DFT results

* Sc5RuAu4 (P4/mmm), Lu substituting for Sc (site 1 of 3), 5% Lu: SOGGA (remark: doubtful: the k-mesh, or the interpolation on it, may be too coarse) density of states within about 0.4 eV of the Fermi level 0.720 states/eV per atom
* PdNi2Ag3In9 (P3m1), Mg substituting for Ag (site 3 of 3), 1 in 9: BEEF-vdW density of states within about 0.4 eV of the Fermi level 0.373 states/eV per atom